an O vacancy with 2 N in place of 2 O beside it near the interface of amorphous HfO2 on amorphous In3GaZn2O8 (0.5 Å into the amorphous In3GaZn2O8 from interface 1) was studied in DFT (r2SCAN) (remark: one site in one model; one charge is only metastable; involves a charge at which two N have bonded as N2 or its anion; the defect moves or rebonds away from this site; a nearby site is lower; a lower state of another sort isn't counted; the same calculation in HSE06 missed its lab check), where its transition level above valence band of amorphous In3GaZn2O8 (+5/+4) equals 3.14 eV.
interstitial-type O defect near the boundary of non-crystalline Al$_2$O$_3$ on non-crystalline In$_3$GaZn$_2$O$_8$ (interface 2, 1.4 Å into a-Al$_2$O$_3$, bonds to 1 Al + 2 O (q = +2) and to 3 Al + 1 In (q = -2)) was studied in HISS (remark: one site in one model; a metastable level in HSE06; the same calculation in HSE06 missed its lab check), where its transition level above valence band of amorphous In3GaZn2O8 (0/-1) equals 2.14 eV.